According to r2SCAN meta-GGA, MnRuRh4 [P4/mmm] has a volume dependence of the magnetic moment, ∂ln m/∂ln V of 1.26 and a K of 241 GPa.